{"formula": "B2SeS2", "sg": "C2/c, monoclinic", "xc": "r2SCAN+rVV10", "density [g/cm³]": 3.32, "energy above competing phases [meV/atom]": 32, "cohesive energy [eV/atom]": 4.65}
{"formula": "ScW7", "sg": "P4/mmm, tetragonal", "xc": "r2SCAN meta-GGA", "density [g/cm³]": 16.78, "cohesive energy [eV/atom]": 7.36, "states at Fermi level [per eV per atom]": 0.547}
{"formula": "CoB", "sg": "Pnma, orthorhombic", "expt.": "density 7.25 g/cm³ (291 K)", "xc": "r2SCAN meta-GGA", "density [g/cm³]": 7.67, "energy above competing phases [meV/atom]": -128, "cohesive energy [eV/atom]": 5.75, "states at Fermi level [per eV per atom]": 0.11}
{"formula": "Cu12Fe17RuO40", "sg": "P-1, triclinic", "xc": "r2SCAN meta-GGA", "density [g/cm³]": 5.56, "energy above competing phases [meV/atom]": 36, "cohesive energy [eV/atom]": 4.82}
{"formula": "Cu3AsP", "sg": "R-3m, rhombohedral", "xc": "r2SCAN+rVV10", "density [g/cm³]": 6.53, "energy above competing phases [meV/atom]": 24, "cohesive energy [eV/atom]": 3.85, "states at Fermi level [per eV per atom]": 0.40}
{"formula": "GeS3", "sg": "C2221", "expt.": "GeS3 (amorphous): density 2.5 g/cm³", "xc": "r2SCAN+rVV10", "density [g/cm³]": 2.91, "energy above competing phases [meV/atom]": 28, "cohesive energy [eV/atom]": 3.59}
{"formula": "MoFe2Ga4", "sg": "I4/mmm, tetragonal", "xc": "r2SCAN meta-GGA", "density [g/cm³]": 7.48, "energy above competing phases [meV/atom]": 91, "cohesive energy [eV/atom]": 3.82, "states at Fermi level [per eV per atom]": 0.33}
{"formula": "CoPt2IrTe6", "sg": "P-3m1, trigonal", "xc": "r2SCAN+rVV10", "density [g/cm³]": 9.98, "energy above competing phases [meV/atom]": 41, "cohesive energy [eV/atom]": 4.32}
{"formula": "Y2TaS5", "sg": "P-3, trigonal", "xc": "r2SCAN+rVV10", "density [g/cm³]": 4.65, "energy above competing phases [meV/atom]": 76, "cohesive energy [eV/atom]": 5.95, "states at Fermi level [per eV per atom]": 0.43}
{"formula": "SrCu2Sn2Bi4", "sg": "P21/m, monoclinic", "xc": "r2SCAN meta-GGA", "density [g/cm³]": 8.40, "energy above competing phases [meV/atom]": 50, "cohesive energy [eV/atom]": 2.99, "states at Fermi level [per eV per atom]": 0.24}
{"formula": "SrCrSnAs2", "sg": "R3m, rhombohedral", "xc": "r2SCAN meta-GGA", "density [g/cm³]": 5.30, "energy above competing phases [meV/atom]": 182, "cohesive energy [eV/atom]": 3.37, "states at Fermi level [per eV per atom]": 0.42}
{"formula": "Au2GaSi2", "sg": "R-3m, rhombohedral", "case": "ISPIN = 1", "xc": "r2SCAN meta-GGA", "density [g/cm³]": 9.05, "cohesive energy [eV/atom]": 3.71, "states at Fermi level [per eV per atom]": 0.372}
{"formula": "Ba7Gd6NiTe12", "sg": "R-3, rhombohedral", "xc": "r2SCAN meta-GGA", "density [g/cm³]": 5.87, "energy above competing phases [meV/atom]": 76, "cohesive energy [eV/atom]": 4.41}
{"formula": "Ni2NbSi", "sg": "Pm, monoclinic", "xc": "r2SCAN meta-GGA", "density [g/cm³]": 7.86, "energy above competing phases [meV/atom]": 78, "cohesive energy [eV/atom]": 5.66, "states at Fermi level [per eV per atom]": 0.64}
{"formula": "NiTiMoO6", "sg": "Pna21", "xc": "r2SCAN+U", "density [g/cm³]": 5.14, "energy above competing phases [meV/atom]": 32}
{"formula": "zinc-blende SnSi", "case": "ISPIN = 1", "xc": "r2SCAN meta-GGA", "density [g/cm³]": 4.48, "cohesive energy [eV/atom]": 3.81}
{"formula": "Ta5Ge", "sg": "Pm, monoclinic", "xc": "r2SCAN meta-GGA", "density [g/cm³]": 15.40, "energy above competing phases [meV/atom]": 61, "cohesive energy [eV/atom]": 7.44, "states at Fermi level [per eV per atom]": 0.60}
{"formula": "Mn3NiC", "sg": "Pm-3m, cubic", "xc": "r2SCAN meta-GGA", "density [g/cm³]": 6.63, "energy above competing phases [meV/atom]": 133, "cohesive energy [eV/atom]": 4.42, "states at Fermi level [per eV per atom]": 0.49}
{"formula": "Cu2OsRe3S8", "sg": "I-42m, tetragonal", "xc": "r2SCAN meta-GGA", "density [g/cm³]": 8.06, "energy above competing phases [meV/atom]": 123, "cohesive energy [eV/atom]": 4.86, "states at Fermi level [per eV per atom]": 0.12}
{"formula": "MoNi2Cu", "sg": "Fm-3m, cubic", "xc": "r2SCAN meta-GGA", "density [g/cm³]": 9.60, "energy above competing phases [meV/atom]": 171, "cohesive energy [eV/atom]": 4.57, "states at Fermi level [per eV per atom]": 0.93}
{"formula": "Pt2WO5", "sg": "I41/a", "xc": "r2SCAN meta-GGA", "density [g/cm³]": 9.93, "energy above competing phases [meV/atom]": 272, "cohesive energy [eV/atom]": 5.33}
{"formula": "SrMg2O3", "sg": "Immm", "xc": "r2SCAN meta-GGA", "density [g/cm³]": 4.18, "cohesive energy [eV/atom]": 5.19}
{"formula": "Tl2PoTe3", "sg": "R-3m, rhombohedral", "xc": "r2SCAN meta-GGA", "density [g/cm³]": 7.54, "energy above competing phases [meV/atom]": 13, "cohesive energy [eV/atom]": 2.38, "states at Fermi level [per eV per atom]": 0.05}
{"formula": "PtIr2O6", "sg": "Pnma, orthorhombic", "xc": "r2SCAN meta-GGA", "density [g/cm³]": 11.42, "energy above competing phases [meV/atom]": 21, "cohesive energy [eV/atom]": 4.93, "states at Fermi level [per eV per atom]": 0.31}
{"formula": "CaNb2S6", "sg": "Pbcn, orthorhombic", "xc": "r2SCAN meta-GGA", "density [g/cm³]": 3.49, "energy above competing phases [meV/atom]": 115, "cohesive energy [eV/atom]": 4.89}
{"formula": "FeCo3", "sg": "P-6m2, hexagonal", "xc": "OFR2", "density [g/cm³]": 9.04, "states at Fermi level [per eV per atom]": 1.05}
{"formula": "LiSr6Ca4Cr6O26", "sg": "P-3, trigonal", "xc": "r2SCAN meta-GGA", "density [g/cm³]": 3.84, "energy above competing phases [meV/atom]": 46, "cohesive energy [eV/atom]": 5.35, "states at Fermi level [per eV per atom]": 0.36}
{"formula": "Fe2HfSe4", "sg": "P4122, tetragonal", "xc": "r2SCAN+rVV10", "density [g/cm³]": 6.48, "energy above competing phases [meV/atom]": 117, "cohesive energy [eV/atom]": 4.67}
{"formula": "B5C2", "sg": "C2/c, monoclinic", "xc": "r2SCAN meta-GGA", "density [g/cm³]": 2.71, "energy above competing phases [meV/atom]": 57, "cohesive energy [eV/atom]": 6.65}
{"formula": "ZnGeSiO5", "sg": "C2/c, monoclinic", "xc": "r2SCAN+rVV10", "density [g/cm³]": 4.80, "energy above competing phases [meV/atom]": 48, "cohesive energy [eV/atom]": 5.35}
{"formula": "Ag3AlGe2", "sg": "Pmma, orthorhombic", "xc": "r2SCAN meta-GGA", "density [g/cm³]": 7.31, "states at Fermi level [per eV per atom]": 0.20}
{"formula": "Ag5AlS4", "sg": "P21", "xc": "r2SCAN+rVV10", "density [g/cm³]": 5.86, "energy above competing phases [meV/atom]": 25, "cohesive energy [eV/atom]": 3.59}